First-principles data

RuPt2NiAl4 (I4/mmm) by HSEsol => density of states within about 0.4 eV of the Fermi level 0.244 states/eV per atom
RhPt4, (110) slab, thickness ≈ 9 Å, indexed as {210} in the underlying cubic cell by LDA => work function 5.62 eV
HfAuAl (P-6m2), (11-20) face, thickness t = 8.8 Å by LDA+SOC => work function 4.77 eV
ordered AlAs0.5Sb0.5 (Amm2), (010) face, thickness t = 8.1 Å by r2SCAN => work function 4.64 eV